First-principles data

an isolated pair of neutral Hf and Os atoms, lowest electronic state found, relative to the separate atoms by scalar-relativistic PBE0 (remark: not checked against measurements; lacks spin-orbit coupling, which matters here) -> energy relative to the separated atoms at R = 1.1 Å 156.0 eV, energy relative to the separated atoms at R = 1.2 Å 92.07 eV, energy relative to the separated atoms at R = 1.3 Å 53.10 eV, energy relative to the separated atoms at R = 1.4 Å 29.17 eV, energy relative to the separated atoms at R = 1.5 Å 14.55 eV, energy relative to the separated atoms at R = 1.6 Å 5.724 eV
isolated neutral B–K atom pair, lowest electronic state found, relative to the separate atoms by scalar-relativistic LDA (remark: not checked against measurements) -> energy relative to the separated atoms at R = 0.7 Å 113.0 eV, energy relative to the separated atoms at R = 0.8 Å 70.38 eV, energy relative to the separated atoms at R = 0.9 Å 43.40 eV, energy relative to the separated atoms at R = 1 Å 26.94 eV, energy relative to the separated atoms at R = 1.1 Å 17.04 eV, energy relative to the separated atoms at R = 1.2 Å 11.08 eV
isolated neutral Te–Xe atom pair, lowest electronic state found, relative to the separate atoms by scalar-relativistic MP2 (remark: not checked against measurements) -> energy relative to the separated atoms at R = 0.8 Å 808.0 eV, energy relative to the separated atoms at R = 0.9 Å 518.8 eV, energy relative to the separated atoms at R = 1 Å 336.2 eV, energy relative to the separated atoms at R = 1.1 Å 223.6 eV, energy relative to the separated atoms at R = 1.2 Å 152.8 eV, energy relative to the separated atoms at R = 1.3 Å 106.4 eV
isolated neutral In–Ba atom pair, lowest electronic state found, relative to the separate atoms by scalar-relativistic Hartree-Fock (remark: not checked against measurements) -> energy relative to the separated atoms at R = 1.4 Å 67.45 eV, energy relative to the separated atoms at R = 1.5 Å 48.30 eV, energy relative to the separated atoms at R = 1.6 Å 34.91 eV, energy relative to the separated atoms at R = 1.8 Å 18.62 eV, energy relative to the separated atoms at R = 2 Å 9.980 eV, energy relative to the separated atoms at R = 2.2 Å 5.280 eV
isolated neutral Ne–Sr atom pair, lowest electronic state found, relative to the separate atoms by scalar-relativistic CCSD(T) (remark: not checked against measurements) -> energy relative to the separated atoms at R = 1.8 Å 3.309 eV, energy relative to the separated atoms at R = 2 Å 1.569 eV, energy relative to the separated atoms at R = 2.2 Å 0.813 eV, energy relative to the separated atoms at R = 2.4 Å 0.480 eV, energy relative to the separated atoms at R = 2.6 Å 0.320 eV, energy relative to the separated atoms at R = 2.8 Å 0.228 eV
isolated neutral Rb–Lu atom pair, lowest electronic state found, relative to the separate atoms by scalar-relativistic Hartree-Fock (remark: not checked against measurements) -> energy relative to the separated atoms at R = 0.35 Å 8957.7 eV, energy relative to the separated atoms at R = 0.4 Å 6113.1 eV, energy relative to the separated atoms at R = 0.45 Å 4311.4 eV, energy relative to the separated atoms at R = 0.5 Å 3102.7 eV, energy relative to the separated atoms at R = 0.6 Å 1625.8 eV, energy relative to the separated atoms at R = 0.7 Å 912.0 eV
isolated neutral Si–Br atom pair, lowest electronic state found, relative to the separate atoms by scalar-relativistic ωB97M-V (remark: not checked against measurements) -> energy relative to the separated atoms at R = 0.5 Å 1007.5 eV, energy relative to the separated atoms at R = 0.6 Å 571.6 eV, energy relative to the separated atoms at R = 0.7 Å 334.4 eV, energy relative to the separated atoms at R = 0.8 Å 208.7 eV, energy relative to the separated atoms at R = 0.9 Å 137.0 eV, energy relative to the separated atoms at R = 1 Å 92.31 eV
isolated neutral Ca–Kr atom pair, lowest electronic state found, relative to the separate atoms by scalar-relativistic MP2 (remark: not checked against measurements) -> energy relative to the separated atoms at R = 1.6 Å 18.31 eV, energy relative to the separated atoms at R = 1.8 Å 9.472 eV, energy relative to the separated atoms at R = 2 Å 4.882 eV, energy relative to the separated atoms at R = 2.2 Å 2.557 eV, energy relative to the separated atoms at R = 2.4 Å 1.400 eV, energy relative to the separated atoms at R = 2.6 Å 0.820 eV